DFT results

r2SCAN meta-GGA gives Ca2Hf3O8 (Pm) an atomic volume of 12.8 Å^3/atom.